Simulation summary

substitutional Li on the Ta site in amorphous Ta2N, averaged over sites | PBEsol on r2SCAN geometries (remark: not checked against measurements; a learned potential made the glass; only 2 sites gave a value; sites were chosen for an easy hop of the host's atom) | jump barrier into an adjacent tantalum vacancy 0.33 eV | relative activation energy for vacancy hopping vs Ta (barrier difference less binding) -0.60 eV
the reaction Ni(PF3)4(g) + 1/2 [Al(N(CH3)2)3]2(g) → NiAl(s) + 4 PF3(g) + 3 CH3NCH2(g) + 3/2 H2(g) | r2SCAN+rVV10//rev-vdW-DF2 (remark: this method missed its lab check, putting depositions too far uphill) | E_elec(products) − E_elec(reactants) 7.11 eV | free energy of reaction, ΔGr, at 200 °C and a partial pressure of 1 bar for each gas 1.05 eV | free energy of reaction, ΔGr, at 300 °C and a partial pressure of 1 bar for each gas -0.04 eV | free energy of reaction, ΔGr, at 400 °C and a partial pressure of 1 bar for each gas -1.12 eV
reaction Ru(CH2CHCHCH)(PhEt)* → Ru(PhEt)* + CH2CHCHCH* on Ru(0001), PhEt: ethylbenzene | harmonic transition-state theory on r2SCAN+rVV10//rev-vdW-DF2 (remark: the same calculation in rev-vdW-DF2 missed its lab check on barriers) | log10 of the forward rate constant in s⁻¹ at 200 °C 11.3 | log10 of the forward rate constant in s⁻¹ at 300 °C 11.6 | log10 of the forward rate constant in s⁻¹ at 400 °C 11.8 | log10 of the backward rate constant in site⁻¹ s⁻¹ at 300 °C and unit coverages 7.7
lutetium-doped wurtzite Al0.67Sc0.33N (16.7% of cation sites), stress-free, single Al24Sc16Lu8N48 special quasirandom structure, collective polarization reversal through the hexagonal-BN-like intermediate | r2SCAN+rVV10 | average anion displacement relative to the cations 0.893 Å | average effective charge carried by an anion during switching -3.09 e
N on O's site in a stack of amorphous SiO2 between Ru(0001) electrodes with 1.1 more O per nm², 1.2 Å from the electrode's outer plane at interface 1, at a site bonded to 1 Ru + 1 Si, 10.5×10¹³ per cm² | HSE06 (remark: one site in one model; the defect moves or rebonds away from this site; run without spin; only its sign was checked against measurements) | change in the barrier to electrons at the gate electrode (positive when the effective work function goes up) -0.22 eV
single manganese adatom on suspended monolayer WS2 (1H polytype) without defects, at its final position after adsorption | r2SCAN+rVV10 (remark: this method missed its lab check) | normal distance to the central plane of the 2D layer 3.24 Å
beta-SiC, Cl_C, most stable geometry for each charge state | r²SCAN (remark: not checked against measurements) | ΔV_rel (q = +2, EF = EV) 11.0 Å3 | relaxation volume in charge state +2 with the Fermi level at the conduction band minimum 10.1 Å3 | gradient of formation energy against tensile biaxial strain, (001) plane, charge +2, p-type limit (EF at VBM) -211 meV/% | dE^f/dε under [110] uniaxial tension, charge state +2, EF = EV -112 meV/%
SiO2 on Si3N4, mean line of the regular Si atoms inside the amorphous SiO2 in a stack | PBEsol ΔSCF on HSE06 geometries (remark: one small model of the interface; the frozen core made Si's shifts 12% too large in test molecules; includes this model's interface dipole) | ΔBE(Si 2p) vs. the amorphous Si3N4 interior mean 1.51 eV
monoclinic HfO2, space group P21/c, with Sc on 3.12% and Ta on 3.12% of cation sites, fully relaxed, single Hf30ScTaO64 SQS | PBEsol (remark: not checked against measurements) | minimum pseudocubic lattice parameter 5.092 Å | intermediate axis length of the pseudocubic unit cell 5.169 Å | length of the longest pseudocubic cell edge 5.267 Å
wurtzite GaN with As on 2.08% of the anion sites, stress-free, Ga48N47As cell | r2SCAN+rVV10 | mean in-plane Born effective charge of Ga (plane normal to c) 2.64 e | mean c-axis Born effective charge of Ga 2.78 e | mean in-plane Born effective charge of N (plane normal to c) -2.66 e | mean c-axis Born effective charge of N -2.80 e | mean in-plane Born effective charge of As (plane normal to c) -1.39 e | mean c-axis Born effective charge of As -1.60 e
hole-induced peroxide defect (self-trapped holes, net charge +2) in amorphous InGaZnO4 generated by melt quenching at 3 K/ps, within a few Å of an O site at the valence band maximum, originally coordinated to four Zn atoms at 1.89, 1.94, 1.99 and 2.10 Å | HSE06 (remark: a learned potential made the glass; not checked against measurements, and a related check on crystals missed; one site in one model) | transition level ε(2+/0) measured down from the CBM 1.45 eV | transition level ε(2+/0) measured from the VBM 1.04 eV
amorphous Al2O3 with 7.2 OH/nm², reaction O-H* + MoO2Cl2 → O-MoO2Cl* + HCl at a full inhibitor layer of 1,3-diisopropylimidazol-2-ylidene (bound by IiPr → IiPr*; 0.9 per nm²), A = 1.11 nm², P = 10 Pa | transition-state theory on r2SCAN+rVV10 (remark: not checked against measurements; one patch of a glass that a learned potential made; the slab has a lower form; with estimated vibrations) | Arrhenius activation energy for reaction from the adsorbed state (400 °C) 0.75 eV | log10 A (s⁻¹), reaction from the adsorbed state, 400 °C 13.2 | decadic logarithm of the rate coefficient in s⁻¹ for reaction out of the adsorbed state at 400 °C 7.6 | log10(k_−1/s⁻¹) for the reverse step at 400 °C 7.6 | activation energy from the local Arrhenius slope for gaseous product desorption at 400 °C 0.70 eV | log10 of the attempt frequency for desorption of the volatile product in s⁻¹ at 400 °C 15.2
gas-phase reaction WHCl4 → WCl3 + HCl | transition-state theory on r2SCAN-D4//PBE0-D3(BJ) (remark: not checked against measurements; the products need a change of spin) | log10 of the HPL rate constant k∞ in s⁻¹ at 200 °C -7.0 | log10 of the HPL rate constant k∞ in s⁻¹ at 300 °C -3.3 | log10 of the HPL rate constant k∞ in s⁻¹ at 400 °C -0.7
the gas-phase reaction Al(CH3)3 + Si(OCH3)(OSiH3)3 → Al(OSi(OSiH3)3)(CH3)2 + C2H6, second reactant: a molecular model of a methoxy group; surface modeled: silica | ωB97M-V//ωB97X-D3(BJ) (remark: not checked against measurements) | ΔH‡(298 K) relative to separated reactants on the singlet surface 163.7 kJ/mol
a Ga vacancy with added 2 H near the interface of amorphous HfO2 on amorphous InGa3Zn2O8, 3.0 Å into the amorphous InGa3Zn2O8 from interface 1 | r²SCAN (remark: one site in one model; the defect moves or rebonds away from this site; includes a wider rearrangement of the stack; the passivant doesn't stay bonded at the defect; an unsure charge correction; not checked against measurements) | Eb (positive = bound) vs. 2 isolated interstitial H atoms 4.9 Å into a-InGa3Zn2O8, EF at the VBM of a-InGa3Zn2O8 0.08 eV
amorphous mixed oxide of indium, gallium and zinc in the atomic proportions 2:1:1, O atom (bonded to 1 Ga and 2 Zn; to 2 Ga and 2 Zn without the defect; 3.05 Å from the defect) at an O vacancy holding one H (charge -1; as H on metal; the missing O was bonded to 2 In and 2 Zn; nearest metals Zn at 1.5 Å, Zn at 2.1 Å, In at 2.5 Å, In at 2.5 Å and In at 2.9 Å) | r²SCAN (remark: not checked against measurements; a learned potential made the glass; it may ionize in a larger cell; metals trap two of the electrons, and in HSE06 such forms are almost never as stable as charge +1; includes a lasting rearrangement of the glass; without the cell's charged background, about 0.2 eV higher per unit of positive charge; with the core hole its sign may differ) | O 1s binding energy shift in the initial-state approximation, relative to the O mean in the pristine film 0.13 eV | O 1s BE shift (initial state only, same atom, defective minus pristine) -0.32 eV
β-Si3N4(0001) surface terminated with 6.0 NH2 and 6.0 NH per nm², gain peak (mostly the symmetric N-H stretch of weakly hydrogen-bonded NH2 bonded to Si; the lower in wavenumber of 2 such) in the infrared difference spectrum (after less before, reacting groups only, field normal to the surface, 20 cm-1 line width) of the step N-H* + Hf(MeCp)2Me(OMe) → N-Hf(MeCp)2(OMe)* + CH4, cell area 1.5 nm² | r2SCAN+rVV10 (remark: such values missed their lab check in r2SCAN+rVV10; the product may have lower forms) | vibrational frequency in the harmonic approximation 3466 1/cm
formation of the CuH⁺/H⁻ ion pair in electron collisions with free CuH2 molecules | PBE0-D3(BJ)//ωB97X-D3(BJ) (remark: not checked against measurements) | thermodynamic threshold (T = 0 K) 10.11 eV
aqueous conversion of [Cu(C4H5NO4)(H2O)]⁻ (T-shaped, singlet, ligand bound by 1 amine N and 1 carboxyl O) to [Cu(C4H5NO4)(H2O)2]⁻ (seesaw, singlet, ligand bound by 1 amine N and 1 carboxyl O), balanced by liquid water; ligand, in any protonation state: L-aspartate | PBE0-D3(BJ)/SMD//B3LYP-D4 with no outer waters (remark: not checked against measurements) | change in standard Gibbs free energy at 25 °C 4.2 kJ/mol
gaseous NiF(dmamp)⁺, doublet, cation of: (1-dimethylamino-2-methyl-2-propoxo)fluoronickel | ωB97X-D3(BJ) | Ni–F distance 1.711 Å | Ni–O distance 1.675 Å | Ni–N distance 1.861 Å | fluorine–nickel–nitrogen angle 98 degrees | fluorine–nickel–oxygen angle 171 degrees | nitrogen–nickel–oxygen angle 91 degrees
B on the Si site at the (101) twin boundary in MnP-type NiSi, Γ = 1/1.01 atoms/nm² | r²SCAN (remark: not checked against measurements; the fracture surfaces are metastable) | change in Griffith work of interfacial separation per solute atom (Rice-Wang, negative if embrittling), solute at the energetically preferred site on either fracture surface -0.60 eV | segregation-induced change in ideal work of fracture per unit area, solute at its most stable site on either fracture surface -0.10 J m⁻² | surface segregation energy from a substitutional site in bulk NiSi, solute at its most stable site on either fracture surface (negative if bound) -0.76 eV
extra K atom in H-free amorphous silicon oxycarbide with 9% C, q = +1, midgap Fermi level, mean over the most stable site in each supercell | r²SCAN (remark: not checked against measurements; the glass is a bond-switching model) | dissolution energy relative to bulk K -2.38 eV | E_sol vs. isolated K atom -3.22 eV
ZrO2:Mg (Pca2₁, 3.12% cation-site substitution, 1.56% of O sites vacant for charge balance), (111)-oriented film at +2% biaxial strain, single Zr31MgO63 special quasirandom structure | HSE06 on r2SCAN+rVV10 geometries (remark: not checked against measurements) | calculated electronic band gap (counting any defect levels) 5.15 eV
P42/nmc HfO2 containing 12.5 cation% La, 6.25 cation% Ti and compensating vacancies on 3.12% of O sites, fully relaxed, single Hf26La4Ti2O62 SQS | LDA (remark: the same calculation in r2SCAN+rVV10 missed its lab check; the polar phase is strongly distorted; the tetragonal cell is distorted, and is tetragonal only on average) | total energy relative to the ferroelectric orthorhombic phase (Pca21) -35.3 meV per formula unit